First-principles data

compound & symmetry & case & functional & remark & result \\
\hline
tetragonal Cd₃PtAu₂ & P4/mmm & - & OFR2 & - & density of states within about 0.2 eV of the Fermi level 0.313 states/eV per atom \\
tetragonal copper gallium telluride & I4/mcm & - & vdW-DF-cx & - & density of states within about 0.2 eV of the Fermi level 0.405 states/eV per atom \\
FeRhIr4 & Amm2 & - & DFT-r2SCAN & - & density of states within about 0.2 eV of the Fermi level 1.025 states/eV per atom; spin polarisation near the Fermi level 14.02 %; largest spin moment on one atom 3.150 μB \\
rhombohedral Zr₄TaC₃N₂ & R-3m & - & DFT-r2SCAN & - & density of states within about 0.2 eV of the Fermi level 0.218 states/eV per atom \\
SrRu2SiP & I4mm & - & PBEsol+SOC & - & density of states within about 0.2 eV of the Fermi level 0.450 states/eV per atom \\
NbPb2S5Se & P3m1 & - & r²SCAN-L & - & density of states within about 0.2 eV of the Fermi level 0.373 states/eV per atom \\
tetragonal Nb₅Te₄ & I4/m & uniaxial strain ∥ [001]: +3% & DFT (LDA) & doubtful: the average over energy may be far from the value at the Fermi level itself, and can even change the other way & density of states within about 0.2 eV of the Fermi level 0.671 states/eV per atom \\
trigonal TaNbInB & P-3m1 & - & DFT-r2SCAN & - & density of states within about 0.2 eV of the Fermi level 0.246 states/eV per atom; shear modulus (Hill average) 98.27 GPa; Young's modulus (Hill average) 244.9 GPa; elastic constant C11 282.6 GPa; elastic constant C12 104.6 GPa; elastic constant C13 99.96 GPa \\
MgZrZn & P4/nmm & +1.5% shear strain between [100] and [001] & r²SCAN+D3(BJ)-ATM & - & density of states within about 0.2 eV of the Fermi level 0.513 states/eV per atom; energy relative to the unstrained cell 0.898 meV/atom; shear stress 0.978 GPa \\
tetragonal UFe₂Si₂ & I4/mmm & under biaxial strain of +2.25% in the (001) plane, other dimensions fixed & DFT (LDA) & - & density of states within about 0.2 eV of the Fermi level 0.888 states/eV per atom; largest spin moment on one atom 0.000 μB \\
Nb4W5 & I4/mmm & +1.2% uniaxial strain along [110] & DFT-HSE06 & - & density of states within about 0.2 eV of the Fermi level 0.505 states/eV per atom; energy relative to the unstrained cell 1.112 meV/atom; uniaxial stress, positive in tension 1.905 GPa \\
cubic Hf₃Pt & Pm-3n & - & DFT (LDA) & - & density of states within about 0.2 eV of the Fermi level 1.113 states/eV per atom \\